ωB97X-D3(BJ) predicts that gaseous PdCpH⁺ (doublet, rearranged, cation of: (cyclopentadienyl)hydridopalladium) has a shortest Pd-C distance of 2.219 Å.